DFT results

With DFT (PBEsol), we obtain for RuPtRh4Co2Al8 (P2/m) (remark: doubtful: a label or description may not fit the structure that was computed) a mixing energy relative to RuRh$_{2}$CoAl$_{4}$ and PtRh$_{2}$CoAl$_{4}$ in the R$\bar{3}$m structure of -6.893 meV/atom.